| formula | space group | system | method | remark | result |
|---|---|---|---|---|---|
| Ru | P63/mmc | free-standing 0.94 nm diameter [2-1-10] nanowire, 14 atoms per repeat, 300 K, current along the wire | PBEsol on rescaled r²SCAN geometries | not checked against measurements; functionals differ widely on its moments; its moments gain little, and may vanish with more k-points | ballistic conductance for a Fermi level shift of -0.2 eV 14.8 G₀; ballistic conductance for a Fermi level shift of -0.1 eV 14.6 G₀; ballistic conductance for a Fermi level shift of +0.1 eV 15.0 G₀; ballistic conductance for a Fermi level shift of +0.2 eV 14.7 G₀ |
| bare Cu(111) | - | reaction tBuCOOH → O2CtBu* + H* (by O-H scission; tBuCOOH = pivalic acid), 0.88 nm² cell, gas at 10 Pa | transition-state theory on r²SCAN+rVV10 | this method missed its lab check on sticking probabilities | Arrhenius activation energy for reaction from the adsorbed state (250 °C) 0.46 eV; base-10 logarithm of the Arrhenius A factor for reaction from the adsorbed precursor state in s⁻¹ at 250 °C 12.8; log10[k(250 °C)/s⁻¹] for the adsorbed precursor state reacting 8.4; log10 of the rate constant of the reverse reaction in s⁻¹ at 250 °C 3.3; base-10 logarithm of the reactive sticking coefficient, 250 °C -1.3 |
| otherwise H-covered 4H-SiC(0001) | - | reaction CH3Cl(g) → CH3* + Cl* (dissociative adsorption) at two neighbouring top atoms (bare Si and bare Si), 0.98 nm² cell | r²SCAN+rVV10 | this method missed its lab check on barriers; a spin crossing wasn't calculated | activation energy from the adsorbed state 0.23 eV; ΔE‡_rev 4.84 eV; overall kinetic barrier (largest cumulative energy climb between any state and a later one) 0.23 eV |
| bond scission in a free IrH(CO)2 molecule to form IrH(CO) and CO | - | - | B2GP-PLYP-D3(BJ)//ωB97X-D3(BJ) | not checked against measurements | BDE at 0 K 2.15 eV |
| loss of one N atom from adsorbed CCN to the surface, forming C2* and N*, on Al-terminated CuAl2(001) (θ phase) | - | - | rev-vdW-DF2 | not checked against measurements | reaction energy with each species adsorbed separately -0.15 eV |
| NH2/H-terminated AlN(10-10) (one NH2 on each surface Al, one H on each surface N) | - | band of the rock of NH2 bonded to Al (3 modes per cell) at the reacting site after the step N-H* + MoO2Cl2 → N-MoO2Cl* + HCl, 0.9 nm² surface cell | r²SCAN+rVV10 | the product may have lower forms; less sure, as it couples to atoms that were held | assigned motion's contribution to the vibrational band 76 % |
| OH-terminated amorphous HfO2 (6.7 OH nm⁻²) | - | reaction O-H* + HfCp(NMe2)3 → O-Hf(C5H5)(NMe2)2* + HNMe2 (HfCp(NMe2)3 = (cyclopentadienyl)tris(dimethylamido)hafnium) at a full inhibitor layer of ethanol (bound by EtOH + OH* → C2H5O* + H2O; 5.9 per nm²), surface cell area 1.19 nm² | r²SCAN+rVV10 | not checked against measurements; a surface atom is drawn up, over an unknown barrier; one patch of a glass that a learned potential made | reaction energy from the separated reactants to the adsorbed products 1.05 eV; ΔE_rxn (separated reactants → separated products) 0.67 eV |
| InGaZnO4 | P2/m | F on O's site next to N on O's site, with its cations ordered, in its lowest form at each charge | r²SCAN | its two charges lie on unlike sites or axes; not checked against measurements | (+/0) donor level above the valence band 0.67 eV; pressure coefficient of ε(+1/0) − EV -22 meV/GPa; pressure coefficient of EC − ε(+1/0) 42 meV/GPa |
| the gas-phase reaction Sr(OEt)2 → Sr(OEt) + OEt | - | - | a collision-limit estimate on ωB97M(2)//PBE0-D3(BJ) | not checked against measurements | log10(k∞,max/s⁻¹) at 200 °C -22.9; log10(k∞,max/s⁻¹) at 300 °C -15.7; log10(k∞,max/s⁻¹) at 400 °C -10.6 |
| In-Ga-Zn oxide (amorphous, 2:2:1 metal atomic ratio) | - | O atom (of a hydroxyl; neighbours Zn at 1.99 Å (which has 4 O), In at 2.16 Å (6 O), In at 2.51 Å (6 O); H at 0.971 Å; 0.97 Å from the defect) at interstitial H (charge +1; as a hydroxyl; nearest metals Zn at 2.3 Å, In at 2.5 Å, Zn at 2.6 Å, In at 2.6 Å and In at 2.8 Å) | r²SCAN | such values missed their lab check; a learned potential made the glass | C_Q(¹⁷O) -5.96 MHz; asymmetry parameter η of the electric field gradient tensor 0.46 |
| amorphous oxide of In and Ga in the atomic ratio 1:2 | - | In atom (with a share of the trapped electrons; neighbours O at 2.10, 2.14, 2.39 and 2.49 Å; nearest metal Ga at 2.75 Å; 1.9 Å from the defect) at an O vacancy (charge 0; the missing O was bonded to 2 In and 1 Ga; nearest metals Ga at 1.6 Å, In at 1.9 Å, In at 2.4 Å, Ga at 3.0 Å and Ga at 3.4 Å) | HSE06 ΔSCF on r²SCAN geometries | not checked against measurements; a learned potential made the glass | In 3d core-level shift (CLS) from the mean In binding energy in the pristine film -0.36 eV |
| OH-terminated amorphous SiO2 (4.1 OH nm⁻²) | - | RuO4 adsorbed, cell footprint 1.45 nm², gas pressure set to 10 Pa | transition-state theory on r²SCAN+rVV10 | not checked against measurements; one patch of a glass that a learned potential made; the slab has a lower form | log10 θeq of the intact molecule at 250 °C, neglecting reactions -5.9 |
| the gas-phase reaction SnCl3(OSiH3) → SnCl3 + OSiH3 | - | - | a collision-limit estimate on ωB97M-V//PBE0-D3(BJ) | not checked against measurements | log10(k∞,max/s⁻¹) at 200 °C -22.2; log10(k∞,max/s⁻¹) at 300 °C -15.1; log10(k∞,max/s⁻¹) at 400 °C -10.0 |
| reaction of SiH3N(CH3)2 with HI to form SiH3I and HN(CH3)2 in the gas phase | - | - | transition-state theory with Eckart tunneling on CCSD(T)//ωB97X-D3(BJ) | the same calculation in ωB97M-V missed its lab check on rates; overstated, as the saddle lies below the reactants; its basis overbinds saddles with such heavy atoms, so the barrier is probably too low | decadic logarithm of the reaction rate constant in cm³ per molecule per second at 100 °C in the high-pressure limit -11.9; decadic logarithm of the reaction rate constant in cm³ per molecule per second at 200 °C in the high-pressure limit -12.3; decadic logarithm of the reaction rate constant in cm³ per molecule per second at 300 °C in the high-pressure limit -12.6; decadic logarithm of the reaction rate constant in cm³ per molecule per second at 400 °C in the high-pressure limit -12.8 |
| diamond cubic Si | Fd-3m | As on Si's site next to C on Si's site, net spin 1 μB at charge 0 and 0 μB at charge -1 | DD-r²SCAN | the pair isn't bound at some charges; such values missed their lab check | vertical photoluminescence energy for electron capture at charge 0 0.11 eV; vertical excitation energy from the defect level to the CBM, initial charge state -1 0.38 eV; classical (Franck-Condon) emission energy for radiative hole capture at charge -1 0.76 eV; vertical valence-band-to-defect transition energy, initial charge 0 1.03 eV |
| titanium disilicide (TiSi2) | Fddd, #70 | substitutional Fe impurity at the Si site, a < b < c axis setting | GGA-PBEsol | not checked against measurements | relative formation energy of Fe (most stable site = 0) under extreme Ti-rich conditions, at which a native defect forms at no energy cost 0.00 eV; relative formation energy of Fe (most stable site = 0) under extreme Si-rich conditions, at which a native defect forms at no energy cost 4.54 eV; relative formation energy of Fe (most stable site = 0) at chemical potentials midway between the two limits 1.90 eV |
| gas-phase dissociation BMe(NMe2)⁻ → B(NMe2) + CH3⁻ | - | - | ωB97M-V//ωB97X-D3(BJ) | not checked against measurements; more diffuse functions might bind the anion more; the ion is at best metastable | dissociation energy (T = 0 K) 2.69 eV |
| OH-terminated amorphous Al2O3 (7.2 OH nm⁻²) | - | MoO2Cl2 adsorbed on a full inhibitor layer of hexanethiol (bound by HexSH + OH* → C6H13S* + H2O; 4.5 per nm²), surface cell area 1.11 nm² | ωB97M-V//r²SCAN+rVV10 | not checked against measurements; includes a rearrangement of the surface; one patch of a glass that a learned potential made; the slab has a lower form | molecular E_ads, negative for exothermic adsorption -0.54 eV |
| gas-phase dissociative electron attachment e⁻ + SiF(OMe) → SiF + OCH3⁻ | - | - | B2GP-PLYP-D3(BJ)//ωB97X-D3(BJ) | not checked against measurements | thermochemical threshold at 0 K 3.47 eV |
| [WO3(OH)]⁻(aq) | - | T-4 geometry, singlet spin state | B3LYP-D4/C-PCM with 12 explicit outer waters | - | average W–O(oxo) bond length 1.770 angstrom; W–O(H) bond length (avg.) 1.885 angstrom; mean number of H-bonds donated by the solute to the outer waters 1; avg. no. of H-bonds accepted from outer H₂O 6.5 |
| [WO2(C2O4)(OH)(H2O)]⁻(aq) | - | octahedral, singlet, ligand bound by 2 carboxyl O; ligand, in any protonation state: oxalate | ωB97M-V/SMD//B3LYP-D4 with 12 explicit outer waters | a structure keeps a stray imaginary mode | total intrinsic atomic orbital (IAO) charge on the outer waters -0.05 e |
| Si(001) 2×1 surface, H-terminated away from the reaction site, with one Sb atom in the nearest top-layer site of the same kind not bonded to the reaction site | - | reaction Cl* + H* → HCl(g) (recombinative desorption) at the two atoms of one dimer (Si-Cl and Si-H), Sb without H, 2.36 nm² supercell | transition-state theory on rev-vdW-DF2//r²SCAN+rVV10 | r2SCAN+rVV10 missed its lab check on barriers; the products lie above the transition state; the saddle may be that of another motion | log10[k(400 °C)/s⁻¹] -4.4; log10[k(600 °C)/s⁻¹] 0.0; log10[k(800 °C)/s⁻¹] 2.8; log10[k(1000 °C)/s⁻¹] 4.7 |
| Au-Al compound AuAl | P21/m, #11 | off-center C_Au, Au site at Wyckoff position 2e, nearest neighbor is Al at 2.61 Å, cell angle β = 92° | r²SCAN | not checked against measurements; a host atom left its site as it relaxed; may depend on the cell's size | relative formation energy of C (most stable site = 0) under extreme Au-rich conditions, at which a native defect forms at no energy cost 0.00 eV; relative formation energy of C (most stable site = 0) under extreme Al-rich conditions, at which a native defect forms at no energy cost 0.00 eV; relative formation energy of C (most stable site = 0) at chemical potentials midway between the two limits 0.00 eV |
| gaseous NHBr2 | - | name: dibromoamine | ωB97X-D3(BJ) | - | harmonic wavenumber of normal mode 1 of 6 in order of increasing frequency 185 cm⁻¹; harmonic wavenumber of normal mode 2 of 6 in order of increasing frequency 561 cm⁻¹; harmonic wavenumber of normal mode 3 of 6 in order of increasing frequency 696 cm⁻¹; harmonic wavenumber of normal mode 4 of 6 in order of increasing frequency 947 cm⁻¹; harmonic wavenumber of normal mode 5 of 6 in order of increasing frequency 1311 cm⁻¹; harmonic wavenumber of normal mode 6 of 6 in order of increasing frequency 3520 cm⁻¹ |
| aqueous-phase scission of the silicon–oxygen bond in Si(OH)2F-OSiH3 (a molecular model for SiO2) by HF | - | no further explicit waters, etchant at 1 mol/L, an alternative to the lowest path found, associative path | PBE0-D3(BJ)/SMD//B3LYP-D4 | this method missed its lab check; the vibrations don't confirm a saddle | activation free energy at 25 °C (largest rise from the reactants or any earlier minimum) 98.4 kJ mol⁻¹ |
| unsupported 16-cation-layer ZrO2 (-101) slab cleaved from the monoclinic P21/c phase | - | pristine surface | one-shot HSE06 on r²SCAN+rVV10 orbitals and geometries | not checked against measurements | surface formation energy (mean of both faces) 1.36 J m⁻²; energy with respect to the bulk monoclinic (P21/c) phase 188.2 meV per cation |
| Zr(NMe2)4 adsorbed on Si0.5Ge0.5(100), with OH on each dimer's Si and H on its Ge, on alternate sides of the row | - | undissociated, 0.82 molecules/nm² | RPBE-D3//r²SCAN+rVV10 | not checked against measurements; one random arrangement of the alloy; at best metastable, as a reacted form is lower in r2SCAN+rVV10 | ΔE_ads (negative means binding) -0.94 eV |
| O adsorbed on clean cubic TaN(100), coverage 15.6 nm⁻² | - | 0.77 nm² supercell | r²SCAN+rVV10 | a rebuilt layer, which a real surface needn't reach; r2SCAN+rVV10's magnetism here may be an artefact; the slab may be too thin; the starting surface has a lower form | mean net atomic charge (Bader) before modification, surface Ta that gains 3 added O neighbors 1.90 e; mean Bader charge of surface Ta bonded to 3 added O, after modification 2.62 e; average backbond length to N before the modification for surface Ta bound to 3 of the added O (intact backbonds only) 2.219 angstrom; dbb(Ta–N), mean over intact back bonds, after modification, surface Ta bonded to 3 added O 2.268 angstrom |
| calcium fluoride (CaF2) | Fm-3m, #225 | W in an interstitial position | G0W0@r²SCAN + r²SCAN relaxation energies | a lower state may be missing; spin-orbit coupling matters here, and is left out; less sure for a partly filled d or f shell; an unsure finite-size correction; the host's gap may be too narrow; not converged with the cell's size; not checked against measurements | (3+/2+) triple donor level above the valence band 6.12 eV; (2+/+) double donor level above the valence band 8.54 eV |
| bare W(110) | - | reaction Mo(NtBu)2(NMe2)2 → Mo(NtBu)2(NMe2)* + NMe2* (Mo(NtBu)2(NMe2)2 = bis(tert-butylimido)bis(dimethylamido)molybdenum) at a full inhibitor layer of 3-hexyne (bound by hexyne → C6H9* + ½ H2; 3.4 per nm²), 1.48 nm² cell | r²SCAN+rVV10 | not checked against measurements; a higher saddle may lie on the way | transition-state level, with the zero of energy at the separated reactants 3.25 eV; activation barrier from the adsorbed state 4.10 eV; transition-state destabilization by the inhibitor (positive if raised), inhibited minus uninhibited surface at their respective best sites 8.69 eV |
| amorphous oxide of In and Zn in the atomic ratio 1:3 | - | O atom (neighbours Zn at 1.98 Å (which has 4 O), Zn at 1.99 Å (4 O), Zn at 2.06 Å (3 O), In at 2.10 Å (5 O); 2.74 Å from the defect) at an O vacancy (charge 0; the missing O was bonded to 2 In and 2 Zn; nearest metals Zn at 1.6 Å, Zn at 1.8 Å, In at 1.9 Å, In at 2.8 Å and Zn at 2.9 Å), spectral broadening 1 eV, measured ZnO peak used as the energy calibration standard | r²SCAN with half a core hole | not checked against measurements; a learned potential made the glass | O K-edge XAS peak cross-section (1st of 3 peaks) 0.77 Mb; oxygen K-edge photoabsorption cross section at peak 2 of 3 0.93 Mb; O K-edge NEXAFS cross section at the 3rd of 3 maxima 0.95 Mb |
| the reaction MoO2F2* + H* → MoO2F* + HF* on Mo(110) precovered with 10.7 H per nm² | - | 1.12 nm² cell | rev-vdW-DF2 | this method missed its lab check on clean surfaces' barriers; the barrier may be too high, as the path starts above the reactants' lowest state; only an estimate, as no saddle converged; the clean surface's value is doubtful | transition-state energy relative to that on the clean surface, both referenced to the gas phase 0.54 eV |